Simulation summary

WC predicts that PdNi9Al2 [P4/mmm] (-3% biaxial strain in the (001) plane) has an electronic density of states near the Fermi level (within about 0.4 eV) of 1.139 states/eV per atom, a degree of spin polarisation around EF of -30.54 % and a highest spin moment of any atom of 0.417 Bohr magnetons.
DFT (PBEsol) predicts that ordered Hf0.75Ti0.25O2 [Immm] (+2.25% (001) biaxial strain) has a mh* (harmonic average over directions) of 1.965 mₑ and a ⟨σ∥⟩ (tension positive) of 12.25 GPa.